## cubic Cu (Fm-3m, no. 225), substitutional-interstitial Si-C pair (Si on the Cu site), 108-site supercell, 1.84 Å apart, sharing no host neighbours, C beside 5 Cu
r2SCAN results
closest C-Cu contact: 1.95 Å